Crystal, System, Theory, In(5s) character of the attached electron's orbital after anion fragmentation [%], Cl(3p) character of the attached electron's orbital after anion fragmentation [%], In(5p) character of the attached electron's orbital after anion fragmentation [%], Excess-electron orbital weight outside the occupied shells of the isolated atoms (dissociated anion) [%], ⟨r²⟩^(1/2) of the extra electron's orbital in the dissociated anion [Å]
gaseous InCl3(PH3), name: trichloro(phosphine)indium, ωB97M-V//ωB97X-D3(BJ), 40, 32, 20, 6, 2.1